First-principles data

Within r2SCAN shifted to the HSE06 gap, zinc monoxide (ZnO) (space group P3m1) is found to have a calculated optical absorption onset relative to E_g of 0.01 eV, a direct absorption edge (α = 10 μm⁻¹) of 3.10 eV, a direct absorption coefficient at 589 nm of 0.00 per μm and an ideal solar cell efficiency η (thickness L = 0.5 μm, direct absorption) of 13.2 %.
Within r2SCAN shifted to the HSE06 gap with spin–orbit coupling, Rb2K2HgBi2 (space group R-3m) is found to have a calculated optical absorption onset relative to E_g of 0.53 eV, a direct absorption edge (α = 10 μm⁻¹) of 1.60 eV, a direct absorption coefficient at 589 nm of 12 per μm and an ideal solar cell efficiency η (thickness L = 0.5 μm, direct absorption) of 13.9 %.
CuNdOSe (space group P4/nmm) was studied in r2SCAN shifted to the HSE06 gap (remark: 4f levels left out), where its calculated optical absorption onset relative to E_g equals 0.06 eV, its direct absorption edge (α = 10 μm⁻¹) equals 3.41 eV, its direct absorption coefficient at 589 nm equals 0.00 per μm and its ideal solar cell efficiency η (thickness L = 0.5 μm, direct absorption) equals 10.0 %.
the cesium iridium fluoride CsIrF6 (space group P-1) was studied in r2SCAN shifted to the HSE06 gap, where its calculated optical absorption onset relative to E_g equals 0.00 eV, its direct absorption edge (α = 10 μm⁻¹) equals 5.11 eV, its direct absorption coefficient at 589 nm equals 1.4 per μm and its ideal solar cell efficiency η (thickness L = 0.5 μm, direct absorption) equals 6.1 %.